First-principles data

formula, space group, case, experimental value, method, computed E_g^dir [eV]
Rb2CaMgAs2, P-4m2, fixed Rb2CaMgSb2 cell, -, r2SCAN, 1.105
zinc telluride (ZnTe), F-43m, sheared by +6.75% between the [001] and [110] axes, unstrained ZnTe (F-43m): band gap 2.26 eV (298 K), HSE06, 1.959
ordered BaS0.2Se0.8, Immm, uniaxial strain ∥ [010]: +0.8%, -, LDA, 2.141
Sn2ZnO2Cl2, C2/m, -, -, HSE06, 3.355